{"compound": "Cs2PoI6", "space_group": "#225", "system": "bismuth substitutional on polonium, 1 in 4", "method": "HSE", "remark": "doubtful: it includes the strain energy of another functional's geometry", "substitution energy [eV]": 0.22}
{"compound": "FeGeOS", "space_group": "#19", "system": "(010)-oriented surface, 3.6 Å film", "method": "PBEsol+DMFT", "largest lasting moment of a d shell in the paramagnet [μB]": 0.707, "largest instantaneous moment of a d shell [μB]": 1.924}
{"compound": "ZrV3Ni8Ga4", "space_group": "Pm-3m", "method": "PET-OMat-S (machine-learned potential)", "volume [Å³ per atom]": 12.7}
{"compound": "Co2CuAl2", "space_group": "#139", "system": "(110)-oriented surface, 4.0 Å film", "method": "GGA-PBEsol", "remark": "doubtful", "density of states within about 0.2 eV of the Fermi level [states/eV per atom]": 0.783}